{"formula": "indium gallium zinc oxide", "sg": "R3m", "case": "silicon atom occupying an indium lattice site, ordered model, q = +1, n_def = 1×10²⁰ cm⁻³, without phonon-carrier scattering", "xc": "PBEsol (partly with r2SCAN force constants) + T-matrix and Boltzmann transport", "remark": "the same calculation in r2SCAN missed its lab check on dopants that give free carriers; the defect's scattering is probably a little low; the real, disordered material conducts heat much less well", "mean inverse phonon lifetime at 0.5 THz from defect-induced force-constant changes alone [ns⁻¹]": 0.0066}